We ran r2SCAN+rVV10 on a C atom (bonded to 3 H and In; C-In 2.17 Å) of intact adsorbed InMe3 on bare GaN(10-10) (coverage 1.01 per nm²) (remark: at best metastable, as a reacted form is lower) and found that its C-H bond distance is 1.09 Å and its height along the surface normal, measured from the adsorbate-free slab's topmost heavy atom is 3.3 Å. We ran r2SCAN+rVV10 on r2SCAN geometries on decohesion at a (111) layer of zinc atoms substituting for rhodium in cubic elemental rhodium (space group Fm-3m) (Zn areal density 4.0 nm⁻², i.e. 1 per 4 in-plane primitive cells, uncharged cell, interlayer spacing 2.19 Å at the cut) (remark: the same calculation in r2SCAN missed its lab check; r2SCAN probably overstates the clean faces' magnetism) and found that its E_seg per Zn atom (bulk → relaxed cleavage surface, negative values weaken cohesion) is -0.41 eV and its relative change in relaxed W_sep vs. the pure crystal is -5.0 %. When an O atom (neighbours In at 2.10 Å (which has 5 O), In at 2.11 Å (3 O), In at 2.29 Å (6 O); 2.41 Å from the defect) at an O vacancy (charge 0; the missing O was bonded to 4 In; nearest metals In at 1.7 Å, In at 2.4 Å, In at 2.5 Å, In at 2.8 Å and Zn at 3.7 Å) in In-Zn-O in the amorphous phase (In:Zn at. ratio 2:1) is calculated with LAK ΔSCF on r2SCAN geometries (remark: not checked against measurements; a learned potential made the glass; includes a lasting rearrangement of the glass), the O 1s XPS binding energy shift vs. the mean over O atoms in the defect-free film is -0.51 eV. When the gas-phase dissociative electron attachment e⁻ + NbCl4(OtBu) → NbCl3(OtBu) + Cl⁻ is calculated with r2SCAN-D4//ωB97X-D3(BJ) (remark: not checked against measurements), the 0 K thermochemical threshold energy is -0.14 eV. When a tungsten–lithium defect pair (W_In–Li_Zn) in monoclinic indium gallium zinc oxide (space group P2/m) (Ga and Zn ordered in rows, charge 0, spin 1, on the In site with 6 O at a mean 2.19 Å, about C1 symmetry, nucleus: In with 6 O at 2.15 to 2.25 Å, 3.3 Å from the atom with the most spin) is calculated with DFT-HSE06 (remark: sensitive to the k-mesh), the ¹¹⁵In nuclear quadrupole coupling constant is 161 MHz, the electric field gradient asymmetry parameter is 0.69, the net spin within the atom's Voronoi cell is 0.021 electrons, the s-projected spin magnetization within the atom's PAW sphere is 0.020 electrons, the N_p↑ − N_p↓ in the atom's PAW sphere is 0.006 electrons and the atomic d spin population ρ_d (PAW sphere) is 0.001 electrons. When the reaction MoO2(acac)2* → MoO2(CH3C(O)CHC(CH2)O)(acac)* + H* on Mo(321) precovered with 5.4 CH3 per nm² (1.67 nm² cell, acac: acetylacetonate) is calculated with harmonic transition-state theory on rev-vdW-DF2 (remark: this method missed its lab check on clean surfaces' barriers; a stray imaginary mode, so a lower structure may lie near; the layer rearranges into a higher form than its reference, and a lower one may exist; the search may have missed a lower arrangement of the layer; may be too fast, as any rise to the separated fragments isn't counted), the decadic logarithm of the reactive sticking coefficient at 300 °C in the absence of blocking by the layer is 0.0. We ran DFT-HSE06 on a scandium–calcium defect pair (Sc_Al–Ca_Al) in aluminium nitride (charge 0, spin 1/2, about C1 symmetry, nucleus: Al with 4 N at 1.86 to 1.90 Å, 1.9 Å from the atom with the most spin) (remark: the isotropic part lacks core polarization) and found that its isotropic component of the aluminum-27 hyperfine interaction is -27.5 MHz and its ²⁷Al dipolar hyperfine coupling b (A_∥ = a_iso + 2b) is 0.83 MHz. We ran DFT-r2SCAN on an O atom (bonded to 1 In, 1 Ga and 2 Zn; 3.46 Å from the defect) at interstitial H (charge +1; as a hydroxyl; nearest metals Ga at 2.3 Å, Zn at 2.4 Å, Zn at 2.4 Å, Ga at 2.7 Å and Ga at 3.0 Å) in amorphous multicomponent oxide with In, Ga and Zn cations in a mole ratio of 1:4:1 (remark: not checked against measurements; a learned potential made the glass; without the cell's charged background, about 0.2 eV higher per unit of positive charge; with the core hole its sign may differ) and found that its initial-state O 1s core-level binding energy shift relative to the O average in the defect-free film is -0.02 eV and its initial-state ΔBE(O 1s) vs. the same atom without the defect is -0.02 eV. We ran HSE06 on r2SCAN+rVV10 geometries on a vacuum-separated Hf0.5Zr0.5O2 (011) slab containing 8 cation planes and constructed from the non-centrosymmetric orthorhombic structure (space group Pca2_1) (c-axis polar, Hf and Zr planes alternating, in-plane biaxial strain of -3%, 1 × (OH⁻ on +P, H⁺ on −P) per 35 Å² cell) (remark: not checked against measurements; it may have no barrier to the lower form; sensitive to the arrangement of H; only metastable; the k-mesh can miss a band edge) and found that its electron affinity (positive polarization face) is 2.85 eV and its electron affinity of the negative polar surface is 1.57 eV. We ran HSE06 on r2SCAN geometries on an In atom (bonded to 6 O; 2.69 Å from the defect) at interstitial H (charge +1; as a hydroxyl; nearest metals Ga at 2.3 Å, Ga at 2.6 Å, In at 2.7 Å, Zn at 3.2 Å and In at 3.2 Å) in amorphous multicomponent oxide with In, Ga and Zn cations in a mole ratio of 4:1:1 (remark: such values missed their lab check, which had only other elements; a learned potential made the glass) and found that its ¹¹⁵In NQCC (C_Q) is 131 MHz. We ran ωB97X-D3(BJ) on the gas-phase protolysis HfF4 + HBr → HfBrF3 + HF and found that its molar reaction entropy Δ_rS at T = 298 K and p = 1 bar is 8.1 J/(mol K) and its zero-point energy difference (products minus reactants) is 5.4 kJ mol⁻¹. When the band of the bend of OH bonded to Hf and Si (one mode per cell) at the reacting site before the step O-HfI3* + H2O → O-HfI2(OH)* + HI (earlier: HfI4 binds at O-H and loses I as HI) on SiO2(101) (α-cristobalite, 4.9 single silanols/nm²) (in-plane cell area of 1.6 nm²) is calculated with DFT-PBEsol (remark: not checked against measurements), the IR intensity per cell with the field normal to the surface is 110 km/mol. We ran r2SCAN+rVV10 on yttrium and fluorine co-doped monoclinic Hf0.5Zr0.5O2 (P21/c) with cation-site and anion-site dopant fractions of 12.5% and 6.25% respectively (σ = 0, single SQS configuration, Hf14Zr14Y4O60F4) and found that its Q_Bader(Y), mean is 2.25 e, its Q_Bader(Hf), mean is 2.72 e, its Q_Bader(Zr), mean is 2.68 e, its Q_Bader(O), mean is -1.36 e and its Q_Bader(F), mean is -0.81 e. When N on O's site next to N on O's site in monoclinic HfO2 (space group P21/c) (on the O site with 3 Hf neighbours at a mean 2.08 Å and the O site with 3 Hf neighbours at a mean 2.08 Å, net spin 2 μB at charge +2 and 1 μB at charge +1) is calculated with DD-r2SCAN (remark: the spin is unsure; such values missed their lab check), the relaxation energy in charge state +2, from the equilibrium geometry of charge state +1 is 1.34 eV, the dimensionless Huang–Rhys coupling constant S for the defect relaxing in charge state +2 from its charge +1 geometry is 33, the effective phonon energy ħΩ in charge state +2, along the +2/+1 configuration coordinate is 36 meV, the relaxation energy in charge state +1, from the equilibrium geometry of charge state +2 is 1.28 eV, the dimensionless Huang–Rhys coupling constant S for the defect relaxing in charge state +1 from its charge +2 geometry is 32 and the effective phonon energy ħΩ in charge state +1, along the +2/+1 configuration coordinate is 35 meV. When the reaction Ir(hfac)(CO)2* → Ir(hfac)(CO)* + CO* on Ir(211) precovered with 7.7 NH per nm² (1.82 nm² cell, hfac: hexafluoroacetylacetonate) is calculated with harmonic transition-state theory on optB88-vdW//rev-vdW-DF2 (remark: the same calculation in rev-vdW-DF2 missed its lab check on clean surfaces' barriers; may be too fast, as any rise to the separated fragments isn't counted), the decadic logarithm of the reactive sticking coefficient at 300 °C in the absence of blocking by the layer is 0.0. When the aqueous oxidation of the In-P bond of In(OH)2(H2O)-PH2 (a cluster model of InP) by H2O2 (no further explicit waters, etchant at 1 mol/L, multistep oxidation) is calculated with B3LYP-D4/C-PCM (remark: this method missed its lab check; B3LYP-D4 and ωB97M-V disagree, so the saddle may be misplaced; the metal has fewer neighbors than in many solids, so may react far more easily than its film; the metal may hold too few waters; ωB97M-V's barriers on metals are below measured ones), the increase in Gibbs energy at 25 °C across the pair of points setting the barrier in ωB97M-V is 99.5 kJ mol⁻¹. We ran DFT-HSE06 on silver incorporated on the indium sublattice (Ag_In) in cubic diindium trioxide (In site with O coordination number 6 and average bond distance 2.18 Å, supercell moment 1 μB for charge +1, 0 μB for charge 0, metastable atomic arrangement for charge 0) (remark: a lower electronic state was found; the host also self-traps holes; such energies were too low in their lab check) and found that its vertical PL energy, valence band hole captured by the defect at q = 0 is 0.27 eV and its vertical optical ionization energy, hole to the valence band, initial charge state +1 is 1.99 eV. When Al₁ on bare anatase TiO2(101) is calculated with transition-state theory on r2SCAN+rVV10 (remark: this method missed its lab check on barriers; the adatom is metastable, as it's lower once it enters or rearranges the surface; it lies within the top layers, so is no ordinary adatom; the program warned about an electronic state), the adatom hop rate per path along the easy diffusion direction at 25 °C is 2.3e-14 s⁻¹, the adatom hop rate per path along the easy diffusion direction at 100 °C is 7.8e-09 s⁻¹, the adatom hop rate per path along the easy diffusion direction at 250 °C is 0.016 s⁻¹ and the adatom hop rate per path along the easy diffusion direction at 400 °C is 54 s⁻¹. We ran DFT-r2SCAN on a hydrogen–gallium defect pair (H_i–Ga_Mg) in magnesium monoxide (charge -2, C3v symmetry, atom: the defect's H, with 1 Ga, 3 Mg and 1 O as neighbours) and found that its on-site force constant along the stiffest axis (all other atoms fixed) is 11.2 eV/Å², its self-force constant along the middle principal axis with the rest of the lattice frozen is 9.69 eV/Å², its self-force constant along the softest principal axis with the rest of the lattice frozen is 9.62 eV/Å² and its E_ZP(H) − E_ZP(D) in the harmonic approximation is 89 meV. We ran PBEsol on HSE06 geometries on ruthenium at an interstitial site (Ru_i) in α-aluminum(III) oxide (space group R-3c) (charge 0, spin 1, about S6 symmetry, nucleus: O with 4 Al at 1.86 to 1.98 Å, 4.68 Å from the atom with the most spin, mean of 6 alike) (remark: the ground state is unsure) and found that its ¹⁷O isotropic hyperfine coupling constant is -2.36 MHz, its axial component of the ¹⁷O hyperfine tensor, (A∥ − A_iso)/2 is -0.26 MHz, its ¹⁷O nuclear quadrupole coupling e²Qq/h is 2.18 MHz and its net spin within the atom's Voronoi cell is 0.003 electrons. When the reaction HfH(NH2)CpCl2* → Hf(NH2)CpCl2* + H* on Hf/N-terminated HfN(100) is calculated with harmonic transition-state theory on r2SCAN+rVV10//rev-vdW-DF2 (remark: the same calculation in rev-vdW-DF2 missed its lab check on barriers), the log10 of the forward rate coefficient in s⁻¹ at 200 °C is 3.5, the log10 of the forward rate coefficient in s⁻¹ at 300 °C is 5.1, the log10 of the forward rate coefficient in s⁻¹ at 400 °C is 6.3 and the 300 °C reverse rate constant per site at unit coverages, log10(k/s⁻¹) is 6.5. We ran ωB97M-V/C-PCM//B3LYP-D4 on HF2⁻ attack on the Si-O bond of Si(OH)2-O in the Si(OH)2O(SiH2O)4 ring, a cluster model of SiO2, in water (1 M etchant, 3 more waters treated explicitly, associative channel) (remark: this method missed its lab check; no saddle was found, so a constrained structure stands in for it) and found that its ΔG(TS2, Si–O cleavage + H transfer) vs. separated reactants at 25 °C is 42.8 kJ mol⁻¹. When tetragonal pentamolybdenum trisilicide (space group I4/mcm) (W5Si3-type phase, stretched in the [100] direction under uniaxial stress conditions) is calculated with DFT-PBEsol, the Cauchy stress at 15% tensile strain is 25.3 GPa, the Cauchy stress at 17.5% tensile strain is 26.0 GPa, the Cauchy stress at 20% tensile strain is 25.9 GPa and the Cauchy stress at 22.5% tensile strain is 25.3 GPa. We ran PBEsol on HSE06 geometries on O on As's site next to Se on As's site in zinc-blende GaAs (space group F-43m) (charge +1, spin 1/2, about Cs symmetry, nucleus: Ga with 2 As at 2.46 Å and 1 Se at 2.58 Å, with the most spin) (remark: this charge is never the stable one) and found that its net spin within the atom's Voronoi cell is 0.337 electrons. When the mean spectrum of 8 random O atoms in amorphous Ga-Zn oxide (Ga:Zn = 1:5) (defect-free, quenched sample 3, 1 eV broadening, energy scale calibrated to ZnO's measured peak) is calculated with r2SCAN with half a core hole (remark: such values missed their lab check; a learned potential made the glass), the O K-edge absorption threshold (taken at a cross-section of 0.25 Mb) is 532.23 eV, the E_centroid (O K-edge XAS, 528–548 eV) is 538.98 eV and the O K-edge XAS peak position (only peak) is 536.7 eV. When a lanthanum–aluminum defect pair (La_Hf–Al_Si) in hafnon (hafnium(IV) silicate) (charge -1, spin 1/2, about C1 symmetry, nucleus: La with 8 O at 2.30 to 2.48 Å, part of the defect, 4.8 Å from the atom with the most spin) is calculated with r2SCAN on HSE06 geometries (remark: the isotropic part lacks core polarization), the A_iso(¹³⁹La) is 40.6 MHz and the anisotropic ¹³⁹La hyperfine coupling constant b (A∥ = a + 2b) is 17.7 MHz. We ran optB88-vdW//rev-vdW-DF2 on the elementary reaction cyclo[C(CH3)(SiI3)CHCHCHCH]_ads → cyclo[C(CH3)(SiI2)CHCHCHCH]_ads + I_ads over Si-terminated ZrSi2(021) (axis setting c < a < b) (remark: not checked against measurements) and found that its Δ_rE for separately adsorbed species is -1.36 eV. When diffusion of the pair of substitutional As and a vacancy on Si sites along the Σ5 (001) twist grain boundary in diamond-cubic Si (charge state 0) is calculated with DD-PBE0 (remark: not checked against measurements), the [-130] migration barrier is 2.38 eV. When the fourth intermediate in the aqueous cleavage of the Ge-N bond of GeF3-NHGe(OH)3 (a cluster model of the oxidised surface of a nitride of Ge) by water (3 further explicit waters, in pure water, associative path; at this point: adduct) is calculated with B3LYP-D4/C-PCM, the d(Ge–N) for the bond to the leaving group is 2.082 Å. We ran BEEF-vdW on rev-vdW-DF2 geometries on an ordered monolayer of the phosphonic acid C2H7O3P (R-PO(OH)2 → RPO3H* + ½ H2, R = ethyl) on bare Pt(111) (5 molecules per nm², 1 per cell) (remark: not checked against measurements) and found that its WF of the uncoated surface is 5.92 eV. When Pt on Ga's site in CuAu-I ordered InGaAs2 (space group P-4m2) (an ordered alloy, in its lowest form at each charge) is calculated with DFT-HSE06 (remark: not checked against measurements), the defect relaxation volume in charge state -1 at E_F = E_VBM is -3.6 Å^3, the defect relaxation volume in charge state -1 at E_F = E_CBM is -20.2 Å^3, the sensitivity of the defect formation energy to biaxial tensile strain in the (001) plane, charge state -1, electron chemical potential at the VBM is -83 meV/% and the change in formation energy per unit tensile strain under uniaxial stress along [100] of the tetragonal cell, charge state -1, Fermi level at the valence band maximum is -41 meV/%. When subsurface interstitial B under the stepped Ru(10-15) surface (1.0 B atoms/nm², most stable site 2.15 to 4.3 Å deep) is calculated with r2SCAN+rVV10 on rescaled rev-vdW-DF2 geometries (remark: the same calculation in rev-vdW-DF2 missed its lab check on pure metals), the energy of absorption per B atom from BH3 gas with release of 3/2 H2 gas (negative if exothermic) is -0.05 eV and the energy difference ΔE with respect to B at the surface adsorption site is 1.90 eV.